First-principles data

Calculations on a surface O atom (bonded to H and 2 Zn; accepting an H bond from O; 0.2 Å above the adsorbate-free surface's top heavy atom) beside intact adsorbed ClF3 on hydroxylated wurtzite ZnO(0001) surface with 5.6 OH per nm² in bridge sites (adsorbate coverage of 0.92 per nm²) with r²SCAN ΔSCF on r²SCAN+rVV10 geometries (remark: its lab check passed, but had no case like this; the slab has an unscreened polarization field; partly dissociated, with a bond stretched by over 18%; at best metastable, as a reacted form is lower; a bond of the surface opens) yield an O 1s core-level shift from the substrate line (final-state part only) of 1.07 eV.